DFT results

The (100) surface of Pd-In compound Pd2In3 (space group P4/mbm) (film 3.6 angstroms in thickness) was studied in r²SCAN, where its average nearest-neighbour interatomic distance equals 2.657 Å, its slab thickness between the outermost nuclei equals 2.589 Å and its separation of the closest pair of atoms equals 2.600 Å.